* α-cristobalite SiO2(101) with 4.9 single silanols per nm², band of the bend of OH bonded to Hf and Si (mixed with the Si-O stretch of OH bonded to Si; bend of OH bonded to Si; the higher in wavenumber of 2 such; 2 modes per cell) at the reacting site before the step Hf-O-H* + AlMe3 → Hf-O-AlMe2* + CH4 (earlier: HfCl4 binds at O-H and loses Cl as HCl, then H2O replaces the grafted group's Cl with OH, releasing HCl (three times)), 1.6 nm² cell: PBEsol (remark: not checked against measurements) out-of-plane IR intensity per cell 260 km/mol
* OH/NH-terminated β-Si3N4(0001) (6.0 OH nm⁻², 6.0 NH nm⁻²), band of the Si-O stretch of OH bonded to Si (the higher in wavenumber of 2 such; one mode per cell), 1.5 nm² cell: rev-vdW-DF2 (remark: not checked against measurements) out-of-plane IR intensity per cell 270 km/mol
* Si(100)-(2×1)-H phase with all dimers doubly occupied as H–Si–Si–H, band of the bend of SiH bonded to three Si (8 modes per cell) at the reacting site after the step Si-H* + MoCl5 → Si-MoCl4* + HCl, 1.2 nm² cell: PBEsol (remark: not checked against measurements; the product may have lower forms) out-of-plane IR intensity per cell 1.0 km/mol
* hydroxylated m-HfO2(-111) (2.3 terminal OH and 2.3 μ-OH per nm²), band of the Hf-O stretch of OH bonded to Hf (one mode per cell) at the reacting site before the step O-H* + SiH3(NSi2H6) → O-SiH3* + disilazane, 1.3 nm² cell: r2SCAN+rVV10 (remark: not checked against measurements; less sure, as it couples to atoms that were held) out-of-plane IR intensity per cell 26 km/mol
* bare Mo(110), band of the antisymmetric Mo-N stretch of N bonded to C and three Mo (the higher in wavenumber of 2 such; one mode per cell) at the reacting site after the step NMe2* → NMe* + CH3* (earlier: NMe2 is adsorbed alone), 1.1 nm² cell: r2SCAN+rVV10 (remark: not checked against measurements; the product may have lower forms) out-of-plane IR intensity per cell 0.1 km/mol
* hydroxylated (0001) surface of α-Al2O3 at a bridging OH coverage of 15.3 nm⁻², band of the bend of OH bonded to two Al (the highest in wavenumber of 3 such; one mode per cell) at the reacting site before the step O-SiMe3* + Al2Me6 → O-Al2Me5* + SiMe4 (earlier: SiMe3(NMe2) binds at O-H and loses NMe2 as HNMe2), 1.4 nm² cell: PBEsol (remark: not checked against measurements; rough, from few k-points) IIR per cell (in-plane, x + y) 61 km/mol
* a-InGaZnO4 with 6.9 surface OH sites per nm², band of the bend of OH bonded to Ga and In (the lower in wavenumber of 2 such; one mode per cell) at the reacting site after the step O-H* + SiH3(NiPr2) → O-SiH3* + HNiPr2, 1.2 nm² cell: r2SCAN+rVV10 (remark: not checked against measurements; one small patch, and a learned potential made the glass; the product may have lower forms; less sure, as it couples to atoms that were held) out-of-plane IR intensity per cell 9.5 km/mol
* (111) surface of TiN with every site of the next N layer taken by NH, band of the symmetric Mo-O stretch of O bonded to Mo (one mode per cell) at the reacting site after the step N-H* + MoO2Cl2 → N-MoO2Cl* + HCl, 0.9 nm² cell: r2SCAN+rVV10 (remark: not checked against measurements; an idealized termination; the product may have lower forms) out-of-plane IR intensity per cell 23 km/mol